Computed values

crystal; space group; system; method; remark; ionisation energy [eV]
GaInSeTe; P6₃mc, #186; nanosheet, 2L; DFT (LDA); doubtful; 5.84
ZnInScSe₃(010); P2₁/m, #11; 5.8 Å thick layer; DFT-r2SCAN; -; 4.86
BiSF; Pnma; sheet, 2 layers; HSE06+D3(BJ); -; 6.62
SrMoO4; P21/c; (001) surface, 7.0 Å film; HISS; -; 8.99
HgK₂Cs₂Sb₂(112̄0); R3̄m, #166; 6.1 Å thick layer; HISS; -; 2.70
Ni₃Ca₂O₈(110); C2/m, #12; 10.0 Å thick layer; DFT (LDA); -; 5.37
InP; -; (100) film, about 14 Å thick, with N for the outermost P; DFT-HSE06; -; 5.23
CdHg2S3; I-4m2; (100) surface, 4.1 Å film; DFT-r2SCAN; -; 5.87
Al₅P₂Sb₃(112̄0); R3m, #160; 8.3 Å thick layer; DFT-r2SCAN; -; 5.33
Mo2SSe2Te; -; Br substituting for S in a sheet, 25% Br; mTASK; doubtful; 3.56
Hf3S2Se3Te; Cm; sheet, 2 layers; DFT (LDA); doubtful; 5.24
RbIO₃(100); Pmn2₁, #31; 12.6 Å thick layer; DFT-r2SCAN; -; 6.28
RaSb2O6; P-31m; (10-11) surface, 11.0 Å film; HSEsol; -; 7.84
Cd4HgSeTe4; Cm; (010) surface, 9.1 Å film; HLE16; -; 6.75
TaGaO₄(110); C2/m, #12; 7.2 Å thick layer; SCAN; -; 7.38
PbK₂SSe(010); P2₁/m, #11; 6.5 Å thick layer; HISS; -; 4.43
Al₂O₃(010); C2/c, #15; 8.6 Å thick layer; DFT-HSE06; -; 8.19
TiSr₂O₃F₂(100); P4/nmm, #129; 7.5 Å thick layer; r2SCAN+D3(BJ); -; 5.92
Bi₂Sb₂STe₅; P2/m, #10; nanosheet, 2L; TASK; -; 4.96
GaRbSbH(112̄0); P3m1, #156; 6.5 Å thick layer; DFT (LDA); -; 3.67
Li2ZnSiS4; I-4; (100) surface, 13.8 Å film; r2SCAN+D4; -; 6.55
SrCuBiS3; P21/m; (010) surface, 3.9 Å film; DFT-PBEsol; -; 4.53
Ge5Si; P21/m; (010) surface, 4.0 Å film, hydrogen-capped; DFT-r2SCAN; -; 5.06
Cd₂MgS₃(010); Cmc2₁, #36; 7.1 Å thick layer; DFT-PBEsol; -; 6.18
ZrRb₂Cl₄Br₂(010); C2/m, #12; 14.5 Å thick layer; DFT (LDA); -; 7.16
PtK₂(110); Fm3̄m, #225; 10.6 Å thick layer; HISS; -; 3.84
CaBaGe(100); Pnma, #62; 4.2 Å thick layer; DFT-HSE06; -; 2.41
GaSr₂SbP(010); P2₁/m, #11; 8.8 Å thick layer; HSE12; doubtful: this k-mesh is coarse for a metal; 4.29
BaSiF₆(112̄0); R3̄m, #166; 14.4 Å thick layer; DFT (LDA); -; 8.78
Mg₂C₃(001); Pnnm, #58; 5.6 Å thick layer; DFT-r2SCAN; -; 3.51
ReMoS₄; Pm, #6; nanosheet, 2L; rev-vdW-DF2; -; 4.61
Cd2HgO3; R-3m; (11-20) surface, 5.1 Å film; DFT-HSE06; -; 5.87